First-principles data

| Formula | Space group | System | Functional | Remark | Result |
|---|---|---|---|---|---|
| fluorine-on-oxygen substitutional defect in InGaZnO₄ (amorphous, 270 K/ps cooling) | - | nearest neighbors of the original O atom: Ga (1.90 Å), Zn (1.98 Å), Zn (2.05 Å), In (2.19 Å) | DD-PBE0 | a learned potential made the glass; not checked against measurements; one site in one model | Fermi level, counted upwards from the conduction band minimum, at which the ion takes two electrons and parts into a neutral O vacancy and a distant ion (charge +1) 0.26 eV |
| clean, dimerized Si₀.₅Ge₀.₅(100) with p(2x2) dimer buckling | - | surface Si atom (bonded to Si and 2 Ge, and to Cl of the adsorbate; 0.7 Å below the adsorbate-free surface's top heavy atom) beside intact adsorbed SiMe3Cl, surface coverage 0.82 nm⁻² | r2SCAN ΔSCF on r2SCAN+rVV10 geometries | its lab check passed, but had no case like this; one random arrangement of the alloy; at best metastable, as a reacted form is lower | core-level Si 2p3/2 binding energy (from the vacuum level of the adsorbate-free surface, calibrated to one measured line) 104.90 eV; core-level Si 2p3/2 binding-energy shift (relative to the substrate's own line) 0.69 eV; initial-state part of the Si 2p3/2 shift (relative to the substrate's own line) 0.72 eV; final-state (screening) part of the Si 2p3/2 shift (relative to the substrate's own line) -0.03 eV |
| hydrogen interstitial (H_i) in the vicinity of the Si(001)–SiO₂ interface (structural model 2) | - | 1.4 Å into the Si from interface 1, bonded to 2 Si at charge +1, bonded to 1 Si at charge -1 | HISS | one site in one model; includes a wider rearrangement of the stack; the same calculation in HSE06 missed its lab check | effective correlation energy U (charge 0) 0.59 eV |
| reaction CO* → C* + O* on Al/Cu-terminated θ-CuAl2(101) | - | - | optB88-vdW//rev-vdW-DF2 | not checked against measurements; the surface itself rearranges | reaction energy (each species adsorbed separately) -1.73 eV |
| the reaction Rh(C2H4)2(acac)(g) + 47/6 O3(g) → Rh(s) + 9 CO2(g) + 15/2 H2O(g) | - | acac: acetylacetonate | CCSD(T) with measured sublimation enthalpies | - | reaction enthalpy at 298 K -64.88 eV |
| bixbyite scandium oxide | - | Pt at the Sc position, Wyckoff 24d, CN = 6 (O), d_avg = 2.12 Å | DD-RSH-CAM | spin-orbit coupling matters here, and is left out; less sure for a partly filled d or f shell; the host's gap may be too wide | transition level above valence band (-1/-3) 5.24 eV; transition level below conduction band (-1/-3) 2.04 eV |
| zinc-blende boron nitride | - | Mg at the B position, total spin moment of 1 μB in the 0 charge state and 0 μB in the -1 charge state | DD-r2SCAN | - | transition level above valence band (0/-1) 0.94 eV; transition level below conduction band (0/-1) 5.73 eV |
| a-InZnO (In:Zn = 1:2) | - | Zn atom (with a share of the trapped electrons; neighbours O at 1.95, 2.01 and 2.05 Å; nearest metal In at 2.56 Å; 4.64 Å from the defect) at interstitial H (charge -1; as a hydroxyl; nearest metals Zn at 2.5 Å, Zn at 2.7 Å, In at 2.8 Å, Zn at 2.8 Å and In at 3.1 Å) | LAK ΔSCF on r2SCAN geometries | not checked against measurements; a learned potential made the glass; it may ionize in a larger cell; metals trap two of the electrons, and in HSE06 such forms are almost never as stable as charge +1; includes a lasting rearrangement of the glass; without the cell's charged background, about 0.2 eV higher per unit of positive charge | core-level Zn 2p binding-energy shift (relative to its element's mean in the defect-free film) 0.05 eV |
| (111) face of bare nickel | - | ordered monolayer of the thiol C10H5F17S (R-SH → RS* + ½ H2, R = 1H,1H,2H,2H-perfluorodecyl) | optB88-vdW on rev-vdW-DF2 geometries | not checked against measurements; a small difference, which magnifies errors | reaction energy per added molecule (on going from 2.40 to 2.75 per nm², negative if favourable) -2.5 eV; reaction energy per added molecule (on going from 2.75 to 3.21 per nm², negative if favourable) -3.8 eV |
| β-Si₃N₄(0001) surface terminated with 6.0 NH₂ and 6.0 NH per nm² | - | band of the free N-H stretch of hydrogen-bonded NH2 bonded to Si (the higher in wavenumber of 2 such; one mode per cell) at the reacting site before the step N-H* + N-Hf(NH2)3* → (N)2Hf(NH2)2* + NH3 (earlier: HfCl4 binds at N-H and loses Cl as HCl, then NH3 replaces the grafted group's Cl with NH2, releasing HCl (three times)), simulation cell of 1.5 nm² | rev-vdW-DF2 | - | mean length of the stretching bonds 1.022 Å |
| bare α-Al2O3(1-102) | - | etch step *OH + *OH → *O + H2O(g) (H2O forming from OH and a neighbouring OH; once the site has reacted with 2 HBr), 1.22 nm² cell | RPBE//r2SCAN+rVV10 | not checked against measurements; other bonds change too; the initial surface may have a lower form | reaction energy (to the separated products, at the best site found) 2.10 eV |
| hydroxylated (1̄11) surface of monoclinic HfO₂ (2.3 terminal OH/nm², 2.3 bridging OH/nm², 2.3 H₂O/nm²) | - | C atom (bonded to 3 H and C) of intact adsorbed EtOH, surface coverage 0.76 nm⁻² | r2SCAN on r2SCAN+rVV10 geometries | - | Bader charge of C (ground state) 0.02 e; Bader charge of C (with the core hole, counting its charge) -1.13 e; adsorbate's gain of Bader electrons with the core hole (which overstates the charge transfer) 0.09 |
| aqueous Si–C hydrolysis by H2O in SiC or SiCO modeled as a Si(OH)₃-CH₂Si(OH)₃ cluster | - | associative reaction in pure water with 3 more waters included explicitly | r2SCAN-D4/SMD//B3LYP-D4 | this method missed its lab check | Gibbs energy barrier at 25 °C (largest rise from the reactants or any minimum reached first) 156.7 kJ/mol; log10 of the Eyring rate per bond in s⁻¹ (25 °C, in pure water) -14.7 |
| diniobium nitride (Nb₂N) | P3̄1m | vanadium diffusing by the vacancy mechanism, replacing niobium, with a niobium-site vacancy as its partner | optB86b-vdW on r2SCAN geometries | not checked against measurements | solute-vacancy binding energy (positive if they attract) 0.13 eV |
| Ga₂O₃ (amorphous) | - | O atom (bonded to 3 Ga; 3.43 Å from the defect) at an O vacancy (charge 0; the missing O was bonded to 3 Ga; nearest metals Ga at 1.4 Å, Ga at 1.5 Å, Ga at 2.8 Å, Ga at 3.2 Å and Ga at 3.3 Å) | DFT (r2SCAN) | not checked against measurements; a learned potential made the glass; with the core hole its sign may differ | initial-state O 1s binding-energy shift (relative to its element's mean in the defect-free film) 0.25 eV; initial-state O 1s binding-energy shift (relative to the same atom without the defect) -0.12 eV |
| a-InGaO (In:Ga = 1:5) | - | O atom (bonded to 1 In and 3 Ga; to 1 In and 2 Ga without the defect; 3.80 Å from the defect) at an O vacancy (charge 0; the missing O was bonded to 4 Ga; nearest metals Ga at 1.5 Å, Ga at 2.0 Å, Ga at 2.3 Å, Ga at 2.4 Å and Ga at 3.3 Å) | LAK on r2SCAN geometries | such values missed their lab check; a learned potential made the glass | quadrupole coupling C_Q of ¹⁷O 1.71 MHz |
| Sn_5 cluster adsorbed on a freestanding MoS₂ monolayer with a top-side S vacancy concentration of 1/16 | - | lowest-lying isomer found, unreacted with the support | rev-vdW-DF2 | the same calculation in r2SCAN+rVV10 missed its lab check; each separated part has a vacancy of its own | binding energy per atom against isolated adatoms (positive if bound) -0.30 eV; energy to split into adsorbed clusters of 3 and 2 atoms 0.40 eV |
| single Co adatom at a close-packed step on the Au(100) surface | - | - | transition-state theory on r2SCAN+rVV10 | this method missed its lab check on barriers; the prefactor is assumed, and may be tenfold off | rate per path of descending the step by exchange (25 °C) 1.1e+07 s⁻¹; rate per path of descending the step by exchange (100 °C) 1.5e+08 s⁻¹; rate per path of descending the step by exchange (250 °C) 2.9e+09 s⁻¹; rate per path of descending the step by exchange (400 °C) 1.5e+10 s⁻¹ |
| Mo substituting for Ni at the (101) twin boundary in MnP-type NiSi | - | one solute atom per 1.01 nm² | RPBE | not checked against measurements; the fracture surfaces are metastable | Rice-Wang change in the work of separation per solute atom (negative if embrittling) (solute left where the cleavage finds it) -0.62 eV |
| amorphous In-Ga-Zn oxide (In:Ga:Zn = 3:2:1) | - | Ga atom (bonded to 4 O; 3.96 Å from the defect) at interstitial H (charge -1; as H on metal; nearest metals Zn at 1.6 Å, In at 1.9 Å, In at 2.8 Å, Ga at 3.1 Å and In at 3.4 Å) | DFT (r2SCAN) | not checked against measurements; a learned potential made the glass; usually not the lowest form at this charge; includes a lasting rearrangement of the glass; without the cell's charged background, about 0.2 eV higher per unit of positive charge; with the core hole its sign may differ | initial-state Ga 1s binding-energy shift (relative to its element's mean in the defect-free film) -0.26 eV; initial-state Ga 1s binding-energy shift (relative to the same atom without the defect) -0.23 eV |
| interstitial O near the Al₂SiO₅/GaN(0001) interface | - | 3.1 Å into the amorphous Al2SiO5 from interface 2, the N face, (000-1), of GaN against Al2SiO5, bonded to 1 Al + 1 O at charge +1, bonded to 1 Al + 1 Si at charge -2 | HISS | one site in one model; a metastable level in HSE06; the defect moves or rebonds away from this site; the same calculation in HSE06 missed its lab check | transition level above valence band of GaN (0/-1) 2.42 eV |
| shorted capacitor of wurtzite Al0.67Sc0.33N (0001) on Pt(111) and under Ti(0001) | - | 8 cation planes thick, ordered alloy with zigzag chains of the rarer cation, fcc Pt and hcp Ti strained to fit the film, single domain, polarized toward the top interface, at the interface that the polarization points toward | r2SCAN+rVV10 | not checked against measurements; an electrode reconstructed; an interface reacted | distance from the film's outermost cations to the electrode's first plane 2.32 Å; buckling of the electrode's first plane 1.91 Å; Bader charge of the nearer half of the electrode 18.14 e/nm²; mean Bader charge of the film's outermost N -1.93 e; greatest height of the film's N beyond its outermost cations 3.02 Å |
| a-GaZnO (Ga:Zn = 1:1) | - | Ga atom (bonded to 4 O; 3.24 Å from the defect) at an O vacancy holding one H (charge +1; as H on metal; the missing O was bonded to 1 Ga and 2 Zn; nearest metals Zn at 2.0 Å, Ga at 2.1 Å, Zn at 2.3 Å, Ga at 2.9 Å and Ga at 3.2 Å) | LAK on r2SCAN geometries | such values missed their lab check; a learned potential made the glass; the sign means little, as η is near 1 | quadrupole coupling C_Q of ⁷¹Ga -12.0 MHz |
| AlOs | Pm3̄m | Fe diffusing by the vacancy mechanism, replacing osmium, with an osmium-site vacancy as its partner | DFT (r2SCAN) | not checked against measurements | solute-vacancy binding energy (positive if they attract) 0.13 eV |